Calculated properties

According to rev-vdW-DF2, Mo on Zr's site in free-standing monolayer 1T-ZrS2 has a charge state with the lowest formation energy at midgap EF of 0.00 e. According to dielectric-dependent range-separated hybrid r2SCAN, N2 on Te's site in free-standing monolayer 2H-MoTe2 (remark: a charge is only barely stable) has a charge state with the lowest formation energy at midgap EF of 0.00 e, a most positive stable charge state of 2 e and a minimum stable charge state of -1 e. According to dielectric-dependent range-separated hybrid r2SCAN, F at the S position paired with a vacancy of S across the layer in a free-standing 2H-MoS2 monolayer has a charge state with the lowest formation energy at midgap EF of 0.00 e, a most positive stable charge state of 1 e and a minimum stable charge state of -1 e. According to dielectric-dependent range-separated hybrid r2SCAN, substitutional W at one S site next to a vacant S site in the same S plane of freestanding single-layer 2H-WS2 has a charge state with the lowest formation energy at midgap EF of 0.00 e, a most positive stable charge state of 1 e and a minimum stable charge state of -1 e.